First-principles data

DFT-PBEsol gives V₅Zn₂Al in I4/mmm, no. 139 (remark: without LO-TO splitting) a highest Γ-point phonon frequency of 430 1/cm.

DFT-r2SCAN predicts that IrRhZnGa in F4̄3m, no. 216 (remark: without LO-TO splitting) has a highest Γ-point phonon frequency of 215 1/cm.

DFT-r2SCAN predicts that Ni3Mn3Ga2 in Pmmm (remark: not the ground state; doubtful; without LO-TO splitting) has a highest Γ-point phonon frequency of 291 1/cm.

PET-OMat-S (machine-learned potential) gives Co4Ni in Immm (remark: without LO-TO splitting) a highest Γ-point phonon frequency of 243 1/cm.

PET-MAD-S 1.6 (machine-learned potential) predicts that K₄HF₃ in Pm3̄m, no. 221 (remark: without LO-TO splitting) has a highest Γ-point phonon frequency of 653 1/cm.

PET-OMat-S (machine-learned potential) predicts that Cr2InTaO6 in R3 (remark: without LO-TO splitting) has a highest Γ-point phonon frequency of 709 1/cm.

PET-OMat-S (machine-learned potential) predicts that Ir3Co4 in R3m (remark: without LO-TO splitting) has a highest Γ-point phonon frequency of 261 1/cm.

MACE-MPA-0 (machine-learned potential) predicts that MgYRh₂Si₂ in P3̄m1, no. 164 (remark: without LO-TO splitting) has a highest Γ-point phonon frequency of 344 1/cm.

DFT-r2SCAN gives Ag₃Hg in Pm3̄m, no. 221 (remark: without LO-TO splitting) a highest Γ-point phonon frequency of 140 1/cm.

DFT-PBEsol gives HfRh₄Zn₂Si in P4/mmm, no. 123 (remark: without LO-TO splitting) a highest Γ-point phonon frequency of 295 1/cm.

PET-OMAD-S (machine-learned potential) predicts that In₂GaPAs₂ in Pm, no. 6 (remark: without LO-TO splitting) has a highest Γ-point phonon frequency of 336 1/cm.

DFT-r2SCAN predicts that Ti₂ReIr₂CoAl₂ in P4̄m2, no. 115 (remark: without LO-TO splitting) has a highest Γ-point phonon frequency of 382 1/cm.

MACE-MPA-0 (machine-learned potential) predicts that Sr₂Cu₂SiGe₅ in Amm2, no. 38 (remark: without LO-TO splitting) has a highest Γ-point phonon frequency of 272 1/cm.

PET-OMat-S (machine-learned potential) predicts that Zr₄TaC₅ in I4/m, no. 87 (remark: without LO-TO splitting) has a highest Γ-point phonon frequency of 597 1/cm.

HISS gives LaPtGe₂Si in I4mm, no. 107 (remark: without LO-TO splitting) a highest Γ-point phonon frequency of 370 1/cm.

BEEF-vdW gives Zr₂SnSe₆ in P3̄1m, no. 162 (remark: without LO-TO splitting) a highest Γ-point phonon frequency of 232 1/cm.